formula & symmetry & case & theory & result \\
\hline
trirutile-type Li₂GeF₆ & - & (101) slab, 8.1 Å thick & HSE & electron affinity 1.72 eV \\
La2OSe2 & Cmc21 & (110) surface, 16.1 Å film & SevenNet-0 (machine-learned potential) & surface energy 0.72 J/m² \\